Computed values

We ran Boltzmann equation in the hybrid HSE06 on BaSrTa2O7 [Immm, #71] and found that its ratio of coherences' conductivity κC to total lattice thermal conductivity at 300 K (Boltzmann equation, HSE06) is 14.15 %, its ratio of maximum to minimum directional lattice thermal conductivity at 300 K from the Boltzmann transport equation with HSE06 is 3.09, its smallest principal value of the HSE06 BTE lattice thermal conductivity tensor at 300 K is 1.83 W/mK, its HSE06 mean relative line width of the phonon modes at 300 K from the Peierls-Boltzmann equation is 2.72 % and its directionally averaged HSE06 κL at 300 K is 4 W/mK.

We ran Boltzmann equation in the hybrid HSE06 on ZnAlSbTe [R3m, #160] and found that its ratio of coherences' conductivity κC to total lattice thermal conductivity at 300 K (Boltzmann equation, HSE06) is 0.26 %, its ratio of maximum to minimum directional lattice thermal conductivity at 300 K from the Boltzmann transport equation with HSE06 is 1.13, its smallest principal value of the HSE06 BTE lattice thermal conductivity tensor at 300 K is 14.23 W/mK, its HSE06 mean relative line width of the phonon modes at 300 K from the Peierls-Boltzmann equation is 0.62 % and its directionally averaged HSE06 κL at 300 K is 15.44 W/mK.

We ran Boltzmann equation in the hybrid HSE06 on Ca3GaN3 [P6_3/m, #176] and found that its ratio of coherences' conductivity κC to total lattice thermal conductivity at 300 K (Boltzmann equation, HSE06) is 3.77 %, its ratio of maximum to minimum directional lattice thermal conductivity at 300 K from the Boltzmann transport equation with HSE06 is 1.25, its smallest principal value of the HSE06 BTE lattice thermal conductivity tensor at 300 K is 6.76 W/mK, its HSE06 mean relative line width of the phonon modes at 300 K from the Peierls-Boltzmann equation is 1.56 % and its directionally averaged HSE06 κL at 300 K is 7.31 W/mK.

When monoclinic gadolinium molybdate is calculated with Boltzmann equation in the hybrid HSE06, the ratio of coherences' conductivity κC to total lattice thermal conductivity at 300 K (Boltzmann equation, HSE06) is 24.45 % and the HSE06 mean relative line width of the phonon modes at 300 K from the Peierls-Boltzmann equation is 3.15 %.

We ran Boltzmann equation in the hybrid HSE06 on xenotime-type scandium arsenate and found that its ratio of coherences' conductivity κC to total lattice thermal conductivity at 300 K (Boltzmann equation, HSE06) is 5.75 %, its ratio of maximum to minimum directional lattice thermal conductivity at 300 K from the Boltzmann transport equation with HSE06 is 1.21, its smallest principal value of the lattice thermal conductivity tensor at 300 K (HSE06) is 8.19 W/mK, its HSE06 mean relative line width of the phonon modes at 300 K from the Peierls-Boltzmann equation is 1.77 % and its HSE06-BTE ⟨κl⟩ at 300 K is 8.77 W/mK.

When CaThV2O8 [I-4m2, #119] is calculated with Boltzmann equation in the hybrid HSE06, the ratio of coherences' conductivity κC to total lattice thermal conductivity at 300 K (Boltzmann equation, HSE06) is 4.82 %, the ratio of maximum to minimum directional lattice thermal conductivity at 300 K from the Boltzmann transport equation with HSE06 is 1.28, the smallest principal value of the HSE06 BTE lattice thermal conductivity tensor at 300 K is 5.45 W/mK, the HSE06 mean relative line width of the phonon modes at 300 K from the Peierls-Boltzmann equation is 2.18 % and the directionally averaged HSE06 κL at 300 K is 6 W/mK.

When lithium aluminum disulfide (LiAlS2) [I-42d, #122] is calculated with Boltzmann equation in the hybrid HSE06, the ratio of coherences' conductivity κC to total lattice thermal conductivity at 300 K (Boltzmann equation, HSE06) is 1.02 %, the ratio of maximum to minimum directional lattice thermal conductivity at 300 K from the Boltzmann transport equation with HSE06 is 1.37, the smallest principal value of the lattice thermal conductivity tensor at 300 K (HSE06) is 18.44 W/mK, the HSE06 mean relative line width of the phonon modes at 300 K from the Peierls-Boltzmann equation is 0.86 % and the HSE06-BTE ⟨κl⟩ at 300 K is 20.70 W/mK.

We ran Boltzmann equation in the hybrid HSE06 on Ca3CdO4 [Pmmn, #59] and found that its ratio of coherences' conductivity κC to total lattice thermal conductivity at 300 K (Boltzmann equation, HSE06) is 2.61 %, its ratio of maximum to minimum directional lattice thermal conductivity at 300 K from the Boltzmann transport equation with HSE06 is 2.73, its smallest principal value of the HSE06 BTE lattice thermal conductivity tensor at 300 K is 8.63 W/mK, its HSE06 mean relative line width of the phonon modes at 300 K from the Peierls-Boltzmann equation is 2.11 % and its directionally averaged HSE06 κL at 300 K is 14.0 W/mK.